compound	case	theory	remark	result
non-crystalline In-Ga oxide of metal composition In:Ga = 1:5	O atom (bonded to 1 In and 3 Ga; 3.17 Å from the defect) at interstitial H (charge -1; as a hydroxyl; nearest metals Ga at 2.3 Å, Ga at 2.5 Å, Ga at 2.6 Å, Ga at 2.7 Å and Ga at 2.7 Å)	DFT-r2SCAN	such values missed their lab check; a learned potential made the glass; metals trap two of the electrons, and in HSE06 such forms are almost never as stable as charge +1; includes a lasting rearrangement of the glass	¹⁷O NMR quadrupolar coupling parameter C_Q 2.46 MHz; η (EFG) 0.65
amorphous oxide with a metal composition of In:Ga:Zn = 2:3:1	O atom (bonded to 1 In and 2 Ga; 2.70 Å from the defect) at an O vacancy holding two H (charge +2; as one H on metal and a hydroxyl; the missing O was bonded to 1 In and 2 Ga; nearest metals Ga at 1.9 Å, In at 1.9 Å, Ga at 3.1 Å, Ga at 3.2 Å and Ga at 3.6 Å)	HSE06 on r²SCAN geometries	such values missed their lab check; a learned potential made the glass; includes a lasting rearrangement of the glass	¹⁷O NMR quadrupolar coupling parameter C_Q 5.96 MHz
amorphous InGaZnO4 (cooled at 3 K/ps)	O atom (neighbours Ga at 1.82 Å (which has 4 O), Ga at 2.07 Å (4 O), In at 2.12 Å (6 O); 3.53 Å from the defect) at an O vacancy holding one H (charge -1; as H on metal; the missing O was bonded to 1 In, 1 Ga and 2 Zn; nearest metals Zn at 1.3 Å, Ga at 1.9 Å, Zn at 1.9 Å, In at 2.6 Å and Ga at 3.2 Å)	DFT-r2SCAN	such values missed their lab check; a learned potential made the glass; it may ionize in a larger cell; metals trap two of the electrons, and in HSE06 such forms are almost never as stable as charge +1	¹⁷O NMR quadrupolar coupling parameter C_Q 1.70 MHz; η (EFG) 0.15
non-crystalline In-Ga oxide of metal composition In:Ga = 1:1	O atom (bonded to 1 In and 2 Ga; 2.78 Å from the defect) at interstitial H (charge -1; as a hydroxyl; nearest metals Ga at 2.3 Å, Ga at 2.6 Å, In at 2.6 Å, Ga at 2.6 Å and In at 2.7 Å)	LAK on r²SCAN geometries	such values missed their lab check; a learned potential made the glass; metals trap two of the electrons, and in HSE06 such forms are almost never as stable as charge +1; includes a lasting rearrangement of the glass	¹⁷O NMR quadrupolar coupling parameter C_Q 5.81 MHz
non-crystalline In-Ga oxide of metal composition In:Ga = 3:1	O atom (bonded to 3 In; 2.81 Å from the defect) at interstitial H (charge +1; as a hydroxyl; nearest metals Ga at 2.4 Å, In at 2.6 Å, In at 2.7 Å, In at 2.9 Å and In at 3.1 Å)	LAK on r²SCAN geometries	such values missed their lab check; a learned potential made the glass	¹⁷O NMR quadrupolar coupling parameter C_Q 4.45 MHz
amorphous oxide with a metal composition of In:Ga:Zn = 3:2:1	O atom (bonded to 2 In and 1 Ga; 2.70 Å from the defect) at interstitial H (charge -1; as H on metal; nearest metals In at 1.8 Å, In at 1.9 Å, In at 2.7 Å, In at 3.0 Å and Zn at 3.2 Å)	LAK on r²SCAN geometries	such values missed their lab check; a learned potential made the glass; usually not the lowest form at this charge	¹⁷O NMR quadrupolar coupling parameter C_Q 4.20 MHz
amorphous oxide with a metal composition of In:Ga:Zn = 3:1:1	O atom (bonded to 3 In; to 4 In without the defect; 3.62 Å from the defect) at an O vacancy holding two H (charge 0; as two H on metals; the missing O was bonded to 2 In and 1 Ga; nearest metals In at 1.8 Å, Ga at 2.0 Å, In at 2.9 Å, Zn at 3.1 Å and In at 3.3 Å)	DFT-r2SCAN	such values missed their lab check; a learned potential made the glass; includes a lasting rearrangement of the glass	¹⁷O NMR quadrupolar coupling parameter C_Q 3.71 MHz; η (EFG) 0.33
amorphous In-Ga-Zn oxide (In:Ga:Zn = 4:1:1)	O atom (bonded to 3 In and 1 Ga; 2.84 Å from the defect) at interstitial H (charge -1; as H on metal; nearest metals Zn at 1.8 Å, In at 1.8 Å, Zn at 3.2 Å, Ga at 3.4 Å and Ga at 3.7 Å)	HSE06 on r²SCAN geometries	such values missed their lab check; a learned potential made the glass; usually not the lowest form at this charge; includes a lasting rearrangement of the glass; the sign means little, as η is near 1	¹⁷O NMR quadrupolar coupling parameter C_Q 2.95 MHz
non-crystalline In-Zn oxide of metal composition In:Zn = 1:3	O atom (bonded to 1 In and 2 Zn; to 1 In and 3 Zn without the defect; 2.97 Å from the defect) at interstitial H (charge -1; as H on metal; nearest metals Zn at 1.6 Å, Zn at 1.7 Å, Zn at 2.0 Å, Zn at 2.6 Å and Zn at 3.4 Å)	DFT-r2SCAN	such values missed their lab check; a learned potential made the glass; usually not the lowest form at this charge; the sign means little, as η is near 1	¹⁷O NMR quadrupolar coupling parameter C_Q -2.41 MHz; η (EFG) 0.92
amorphous Ga2O3	O atom (bonded to 3 Ga; 3.54 Å from the defect) at an O vacancy holding one H (charge -1; as H on metal; the missing O was bonded to 3 Ga; nearest metals Ga at 1.4 Å, Ga at 1.7 Å, Ga at 2.1 Å, Ga at 3.1 Å and Ga at 3.5 Å)	LAK on r²SCAN geometries	such values missed their lab check; a learned potential made the glass; metals trap two of the electrons	¹⁷O NMR quadrupolar coupling parameter C_Q 4.97 MHz
non-crystalline In-Zn oxide of metal composition In:Zn = 1:1	O atom (bonded to 3 In and 1 Zn; 3.99 Å from the defect) at interstitial H (charge -1; as a hydroxyl; nearest metals Zn at 2.6 Å, Zn at 2.6 Å, In at 2.7 Å, In at 2.7 Å and Zn at 3.0 Å)	DFT-r2SCAN	such values missed their lab check; a learned potential made the glass; it may ionize in a larger cell; metals trap two of the electrons, and in HSE06 such forms are almost never as stable as charge +1; includes a lasting rearrangement of the glass; the sign means little, as η is near 1	¹⁷O NMR quadrupolar coupling parameter C_Q 3.11 MHz; η (EFG) 0.92
amorphous In-Ga-Zn oxide (In:Ga:Zn = 10:1:1)	O atom (bonded to 4 In; to 3 In and 1 Ga without the defect; 3.39 Å from the defect) at an O vacancy with one H 2.5 Å away (charge -1; as H on metal; the missing O was bonded to 3 In and 1 Ga; the metals nearest to the vacant site are Ga at 1.6 Å, In at 2.1 Å, In at 2.2 Å, In at 2.4 Å and In at 3.6 Å)	HSE06 on r²SCAN geometries	such values missed their lab check; a learned potential made the glass; the structure isn't a minimum in HSE06; metals trap two of the electrons, and in HSE06 such forms are almost never as stable as charge +1	¹⁷O NMR quadrupolar coupling parameter C_Q -2.07 MHz
non-crystalline Ga-Zn oxide of metal composition Ga:Zn = 2:1	O atom (bonded to 3 Ga; 4.00 Å from the defect) at interstitial H (charge -1; as a hydroxyl; nearest metals Ga at 2.4 Å, Ga at 2.4 Å, Ga at 2.7 Å, Zn at 2.8 Å and Ga at 3.1 Å)	HSE06 on r²SCAN geometries	such values missed their lab check; a learned potential made the glass; metals trap two of the electrons; includes a lasting rearrangement of the glass	¹⁷O NMR quadrupolar coupling parameter C_Q 6.02 MHz
amorphous oxide with a metal composition of In:Ga:Zn = 2:1:3	O atom (bonded to 2 In, 1 Ga and 1 Zn; 2.82 Å from the defect) at an O vacancy (charge 0; the missing O was bonded to 2 In and 1 Zn; nearest metals In at 1.7 Å, In at 2.2 Å, Zn at 2.4 Å, In at 3.0 Å and In at 3.1 Å)	DFT-r2SCAN	such values missed their lab check; a learned potential made the glass; the sign means little, as η is near 1	¹⁷O NMR quadrupolar coupling parameter C_Q 2.85 MHz; η (EFG) 0.93
amorphous oxide with a metal composition of In:Ga:Zn = 4:2:3	O atom (bonded to 2 In and 1 Ga; 3.10 Å from the defect) at an O vacancy (charge +2; the missing O was bonded to 1 In, 1 Ga and 1 Zn; nearest metals In at 2.3 Å, Zn at 2.7 Å, Zn at 2.7 Å, Ga at 3.2 Å and Ga at 3.4 Å)	DFT-r2SCAN	such values missed their lab check; a learned potential made the glass; includes a lasting rearrangement of the glass	¹⁷O NMR quadrupolar coupling parameter C_Q 4.97 MHz; η (EFG) 0.85
non-crystalline Ga-Zn oxide of metal composition Ga:Zn = 1:1	O atom (bonded to 1 Ga and 3 Zn; 2.90 Å from the defect) at an O vacancy holding one H (charge +1; as H on metal; the missing O was bonded to 1 Ga and 3 Zn; nearest metals Zn at 1.7 Å, Zn at 2.0 Å, Ga at 2.1 Å, Zn at 2.9 Å and Ga at 3.4 Å)	DFT-r2SCAN	such values missed their lab check; a learned potential made the glass	¹⁷O NMR quadrupolar coupling parameter C_Q -3.20 MHz; η (EFG) 0.52
non-crystalline In-Zn oxide of metal composition In:Zn = 1:5	O atom (bonded to 1 In and 3 Zn; 3.98 Å from the defect) at interstitial H (charge +1; as a hydroxyl; nearest metals Zn at 2.4 Å, Zn at 2.4 Å, Zn at 2.5 Å, Zn at 2.6 Å and Zn at 2.7 Å)	LAK on r²SCAN geometries	such values missed their lab check; a learned potential made the glass; includes a lasting rearrangement of the glass	¹⁷O NMR quadrupolar coupling parameter C_Q -2.85 MHz
non-crystalline In-Ga oxide of metal composition In:Ga = 2:1	O atom (bonded to 2 In and 1 Ga at 1.97 to 2.14 Å), quenched, defect-free, sample ID 3	LAK on r²SCAN geometries	such values missed their lab check; a learned potential made the glass	¹⁷O NMR quadrupolar coupling parameter C_Q 3.81 MHz
amorphous In-Ga-Zn oxide (In:Ga:Zn = 1:4:1)	O atom (bonded to 1 In, 2 Ga and 1 Zn at 1.84 to 2.27 Å), defect-free, quenched sample 5	LAK on r²SCAN geometries	such values missed their lab check; a learned potential made the glass	¹⁷O NMR quadrupolar coupling parameter C_Q -2.74 MHz
non-crystalline In-Ga oxide of metal composition In:Ga = 1:2	O atom (bonded to 3 Ga at 1.82 to 1.95 Å), quenched, defect-free, sample ID 7	LAK on r²SCAN geometries	such values missed their lab check; a learned potential made the glass	¹⁷O NMR quadrupolar coupling parameter C_Q 5.07 MHz
non-crystalline Ga-Zn oxide of metal composition Ga:Zn = 1:2	O atom (bonded to 1 Ga and 2 Zn at 1.84 to 1.90 Å), quenched, defect-free, sample ID 3	LAK on r²SCAN geometries	such values missed their lab check; a learned potential made the glass	¹⁷O NMR quadrupolar coupling parameter C_Q 4.82 MHz
non-crystalline In-Zn oxide of metal composition In:Zn = 5:1	O atom (bonded to 4 In; to 3 In without the defect; 3.94 Å from the defect) at an O vacancy (charge +2; the missing O was bonded to 4 In; nearest metals In at 2.1 Å, In at 2.4 Å, In at 2.6 Å, In at 3.1 Å and In at 3.1 Å)	LAK on r²SCAN geometries	such values missed their lab check; a learned potential made the glass	¹⁷O NMR quadrupolar coupling parameter C_Q -2.10 MHz
amorphous In-Ga-Zn oxide (In:Ga:Zn = 1:1:2)	O atom (bonded to 1 In, 1 Ga and 1 Zn; to 1 In, 1 Ga and 2 Zn without the defect; 3.16 Å from the defect) at an O vacancy with one H 4.8 Å away (charge -1; as H on metal; the missing O was bonded to 1 In and 2 Zn; the metals nearest to the vacant site are In at 1.4 Å, Zn at 2.0 Å, Zn at 2.5 Å, Zn at 3.1 Å and Zn at 3.3 Å)	HSE06 on r²SCAN geometries	such values missed their lab check; a learned potential made the glass; metals trap two of the electrons, and in HSE06 such forms are almost never as stable as charge +1	¹⁷O NMR quadrupolar coupling parameter C_Q -5.37 MHz
amorphous oxide with a metal composition of In:Ga:Zn = 1:3:2	O atom (bonded to 2 In and 1 Zn; 1.90 Å from the defect) at interstitial H (charge +1; as a hydroxyl; nearest metals Zn at 2.5 Å, Zn at 2.5 Å, In at 2.6 Å, In at 2.7 Å and In at 2.8 Å)	HSE06 on r²SCAN geometries	such values missed their lab check; a learned potential made the glass	¹⁷O NMR quadrupolar coupling parameter C_Q 4.15 MHz